First-principles data

InGaAl2Se6 in Cm, +1.2% biaxial strain in the (001) plane by GLLB-SC => calculated lowest direct bandgap 2.514 eV
monoclinic CdMg2ZnS3Se in Cm, #8, +2.4% biaxial strain in the (001) plane by r2SCAN => calculated lowest direct bandgap 2.460 eV
hexagonal silicon(IV) selenide in P6222, #180 by HSE06@PBE => calculated lowest direct bandgap 1.846 eV
K2TaNbO6 in P4/mmm by r2SCAN => calculated lowest direct bandgap 2.375 eV